Computed values

amorphous In-Ga-O with In:Ga = 1:1, O atom (bonded to 3 Ga; 2.96 Å from the defect) at an O vacancy holding two H (charge 0; as two H on metals; the missing O was bonded to 1 In and 2 Ga; nearest metals Ga at 1.9 Å, Ga at 2.0 Å, In at 2.2 Å, In at 3.2 Å and Ga at 3.2 Å)
functional: HSE06 on r²SCAN geometries
remark: such values missed their lab check; a learned potential made the glass
nuclear quadrupole coupling constant C_Q of ¹⁷O: 5.67 MHz

the gas-phase dissociative ionization e⁻ + Nb(OH)2 → Nb(OH)⁺ + OH + 2 e⁻
functional: CCSD(T)//ωB97X-D3(BJ)
remark: not checked against measurements
minimum energy thermochemically required for the reaction at 0 K: 12.16 eV

Si0.5Ge0.5(100)-(2×1), with one H on each dimer atom, etch step (*Ge)2(*SiH)GeH + F2(g) → (*Ge)2GeHF + *SiHF (F2 breaking the Ge-Si dimer bond), 1.22 nm² cell
functional: rev-vdW-DF2//r²SCAN+rVV10
remark: not checked against measurements; one random arrangement of the alloy
reaction energy ΔE_r from the isolated reactants to the product: -6.79 eV
energy of reaction at the most stable site found, referenced to the separated reactants: -6.88 eV

InGaZnO4 quenched into the amorphous state at 3 K ps⁻¹, O atom (bonded to 1 In and 2 Ga; 3.08 Å from the defect) at an O vacancy (charge 0; the missing O was bonded to 1 Ga and 2 Zn; nearest metals Ga at 1.4 Å, Zn at 1.8 Å, Zn at 1.9 Å, Ga at 2.9 Å and Ga at 3.0 Å)
functional: r²SCAN
remark: such values missed their lab check; a learned potential made the glass
nuclear quadrupole coupling constant C_Q of ¹⁷O: 5.74 MHz
asymmetry parameter of the nuclear quadrupole interaction: 0.29

RhCp(CO)2 adsorbed on Rh(111) precovered with 12.7 H per nm², A = 1.57 nm²
functional: optB88-vdW//rev-vdW-DF2
remark: the same calculation in rev-vdW-DF2 missed its lab check on clean surfaces; it may split as it lands
ΔE_ads relative to the clean surface (positive = weaker adsorption): 0.59 eV

pristine Ru(0001), P atom (bonded to 3 Ru of the surface) of reacted PH3 (split into P (on Ru) and 3 × H (on Ru)), coverage 0.99 × 10¹⁴ cm⁻²
functional: r²SCAN ΔSCF on r²SCAN+rVV10 geometries
remark: not checked against measurements; other products may be lower
shift in P 2p3/2 core ionisation energy (binding energy plus adsorbate-free surface work function) relative to phosphorus attached to 3 H in PH3 gas: -3.81 eV
phosphorus 2p3/2 chemical shift (initial-state part, relative to phosphorus bonded to 3 H in PH3 vapour, after adding the work function of the surface without adsorbates): 0.78 eV
screening contribution ΔE_scr to the P 2p3/2 XPS shift from P with 3 H nearest neighbours in PH3 vapour, after adding the surface's pre-adsorption work function: -4.59 eV

low quartz (silicon dioxide), oxygen-germanium pair (O_{i}–Ge_{Si}), charge +1, spin 1/2, about C1 symmetry, nucleus: Si with 4 O at 1.57 to 1.76 Å, 2.47 Å from the atom with the most spin
functional: r²SCAN on HSE06 geometries
remark: the isotropic part lacks core polarization
isotropic hyperfine constant a(²⁹Si): 11.2 MHz
axial spin-dipolar term b of the ²⁹Si A-tensor (A∥ = a_iso + 2b): -0.94 MHz

amorphous Si3N4 with 4.3 NH2 and 4.3 NH per nm², H2 adsorbed on a full inhibitor layer of CF3COOH (bound by CF3COOH + NH2* → C2O2F3* + NH3; 3.4 per nm²), 1.16 nm² cell
functional: transition-state theory on HSE06-D3(BJ)//r²SCAN+rVV10
remark: r2SCAN+rVV10 missed its lab check on layers' densities and losses; one patch of a glass that a learned potential made; the slab has a lower form
molecular desorption activation energy from the local Arrhenius slope at 250 °C: 0.03 eV
log10(k_des/s⁻¹) for molecular desorption at 150 °C: 12.2
log10(k_des/s⁻¹) for molecular desorption at 250 °C: 12.3
log10(k_des/s⁻¹) for molecular desorption at 350 °C: 12.4
log10(k_des/s⁻¹) for molecular desorption at 450 °C: 12.4